Simulation summary

At the DD-RSH-CAM with spin-orbit coupling level, Sr3As4 (Fdd2) shows a calculated energy gap of 1.2 eV.
At the r2SCAN level, the (001) surface plane of MoW2Ta (#71) shows a specific surface energy of 3.3 J m-2.